Computed values

## In$_4$AsPO$_{10}$ (P1, no. 1), neutral vacant indium site (site 4 of 4), 32-atom supercell, elemental reference states
PBE results
defect formation energy: 4.74 eV

## ordered Ga$_{1.5}$Al$_{0.5}$AsBi (P3m1, no. 156), neutral vacant gallium site (site 2 of 3), 32-atom supercell, elemental reference states
PBE results
defect formation energy: 1.25 eV

## Ti$_3$MoAl$_8$ (Amm2, no. 38), neutral titanium antisite on the aluminum site (next to 8 Al, 2 Mo and 2 Ti), 36-atom supercell, elemental reference states
PET-OMat-S (machine-learned potential) results
defect formation energy: 0.15 eV

## Al$_3$PAs$_2$ (C222, no. 21), neutral lithium interstitial, 24-atom supercell, elemental reference states
PBE results
defect formation energy: 0.45 eV

## ZrHfCN (P4/mmm, no. 123), neutral vacant carbon site, 32-atom supercell, elemental reference states
PBE results
remark: doubtful: it includes the strain energy of another functional's geometry
defect formation energy: 1.60 eV

## B2 CoFe, neutral cobalt antisite on the iron site, supercell size: 32 atoms, chemical potential limit: Fe-rich
PBE results
defect formation energy: 0.52 eV

## SnSiO4 (C2221), neutral O vacancy (site 2 of 2), 24-atom cell, from the pure elements
r2SCAN results
defect formation energy: 3.69 eV

## ordered Ge$_{0.25}$Si$_{0.75}$ (C2/m, no. 12), neutral vacant silicon site (next to 2 Ge and 2 Si), supercell size: 32 atoms, chemical potential limit: Ge-rich
PBEsol results
defect formation energy: 3.10 eV

## ordered Mg$_{0.5}$Hg$_{0.5}$S (R3m, no. 160), neutral vacant sulfur site (next to 3 Hg and 1 Mg), 28-atom supercell, elemental reference states
PBE results
defect formation energy: 1.49 eV

## TaSiC$_2$ (P6$_3$mc, no. 186), neutral vacant carbon site (next to 1 Si and 3 Ta), 32-atom supercell, elemental reference states
PBE results
defect formation energy: 1.01 eV

## ordered Ge$_{0.5}$Si$_{0.5}$O$_2$ (I$\bar{4}$, no. 82), neutral vacant silicon site, 30-atom supercell, elemental reference states
TPSS results
remark: doubtful: it includes the strain energy of another functional's geometry
defect formation energy: 12.00 eV

## CuGaI4 (I-4), neutral Ga vacancy, 30-atom cell, from the pure elements
PET-OMat-S+D3(BJ) (machine-learned potential) results
defect formation energy: 3.21 eV

## Ga$_3$Al$_3$P$_2$As$_4$ (P3m1, no. 156), neutral vacant gallium site (site 2 of 3), 36-atom supercell, elemental reference states
PET-OMat-S (machine-learned potential) results
defect formation energy: 3.08 eV

## ordered In$_{0.75}$Ga$_{0.25}$P$_{0.25}$As$_{0.75}$ (Pmm2, no. 25), neutral phosphorus antisite on the indium site (next to 4 As), 32-atom supercell, elemental reference states
PBE+D3(BJ) results
remark: doubtful: it includes the strain energy of another functional's geometry
defect formation energy: 1.93 eV

## YLu$_2$F$_9$ (P$\bar{3}$m1, no. 164), neutral vacant lutetium site, 36-atom supercell, elemental reference states
PBEsol results
remark: doubtful
defect formation energy: 18.25 eV

## murashkoite (iron monophosphide), neutral vacant iron site, supercell size: 32 atoms, chemical potential limit: Fe-rich
PBEsol results
defect formation energy: 1.89 eV